Calculated properties

At the GGA-PBEsol level, RbAu3PI (P3m1, #156) shows a cell length a of 5.872 angstrom, a cell parameter along the c axis of 6.239 angstrom, a ρ_calc of 7.436 g/cm3 and an average nearest-neighbor distance ⟨dNN⟩ of 2.591 angstrom. According to GGA-PBEsol, SnPbS2 (P4/mmm, #123) has a cell length a of 4.121 angstrom, a cell parameter along the c axis of 5.826 angstrom, a ρ_calc of 6.548 g/cm3 and an average nearest-neighbor distance ⟨dNN⟩ of 2.913 angstrom. Experimentally, SnPbS2 (teallite, Pnma) has a density of 6.36 g/cm³ (measured specific gravity). At the GGA-PBEsol level, Mg5ZnO6 (Cm, #8) shows a cell length a of 10.38 angstrom, a b lattice parameter of 3.488 angstrom, a cell parameter along the c axis of 7.363 angstrom, a ρ_calc of 3.524 g/cm3, an average nearest-neighbor distance ⟨dNN⟩ of 2.009 angstrom and a lattice parameter β (conventional cell) of 90.50 °. At the GGA-PBE level, Ni2P (P-62m) shows a cell length a of 5.881 angstrom, a cell parameter along the c axis of 3.364 angstrom, a ρ_calc of 7.335 g/cm3, an average nearest-neighbor distance ⟨dNN⟩ of 2.261 angstrom, a minimum distance from Ni to its nearest neighbors of 2.208 angstrom and a longest Ni–X distance (X = first-shell neighbor) of 2.660 angstrom. Measurements on it find a = 5.857 Å (Fe2P type, XRD) and a density of 7.2 g/cm³ (pycnometry). At the r²SCAN+D3(BJ) level, 2H-MoSSe (P63mc) (at 1 GPa) shows a cell length a of 3.224 angstrom, a cell parameter along the c axis of 12.46 angstrom, a ρ_calc of 6.128 g/cm3, an average nearest-neighbor distance ⟨dNN⟩ of 2.441 angstrom and an average distance from the Mo site to its 6 nearest neighbors of 2.460 angstrom. According to GGA-PBEsol, KLiS2 (P63/mmc, #194) has a cell length a of 4.744 angstrom, a cell parameter along the c axis of 9.265 angstrom, a ρ_calc of 2.026 g/cm3 and an average nearest-neighbor distance ⟨dNN⟩ of 2.569 angstrom. At the GGA-PBEsol level, ZnSiN2 (zinc silicon nitride) (P-6m2, #187) shows a cell length a of 3.319 angstrom, a cell parameter along the c axis of 4.212 angstrom, a ρ_calc of 5.021 g/cm3 and an average nearest-neighbor distance ⟨dNN⟩ of 1.916 angstrom. According to GGA-PBE, Ga2AlAs3 (P3m1, #156) has a cell length a of 4.063 angstrom, a cell parameter along the c axis of 9.946 angstrom, a ρ_calc of 4.569 g/cm3 and an average nearest-neighbor distance ⟨dNN⟩ of 2.485 angstrom.